Calculated properties

With MS1, we obtain for Ti4CdSiC2 (space group P-6m2, hexagonal) a volume of 14 Å³ per atom. With DFT (r2SCAN), we obtain for V5Au7 (space group C2/m, monoclinic) a lattice constant a of 8.993 Å, a lattice constant b of 3.956 Å, a lattice constant c of 11.57 Å, a density of 13.87 g/cm³, a mean distance to the nearest neighbour of 2.787 Å and a β of the conventional cell of 108.1 °. With DFT (r2SCAN), we obtain for ZrTiSi4 (space group P-1, triclinic) a volume of 16 Å³ per atom. Calculations on HgInAsS (space group R3m, rhombohedral) with SOGGA yield a lowest optical phonon at the zone centre (negative if imaginary) of 27.28 cm⁻¹.